Simulation summary

compound & system & method & closest H(ads)–Al(surf) contact [angstrom] & closest H(ads)–Sc(surf) contact [angstrom] \\
\hline
atomic H adsorbed on Al/Sc-terminated Al3Sc(111) precovered with 6.0 I per nm² & 1.16 nm² cell & rev-vdW-DF2 & 1.86 & 1.99 \\